HSE06 on r2SCAN geometries predicts that CSi [F-43m, #216] ((110) biaxial tension, equal in-plane strains, zero out-of-plane normal stress) (remark: not checked against measurements) has an ideal biaxial strength estimated at the r2SCAN peak strain of 48.9 GPa.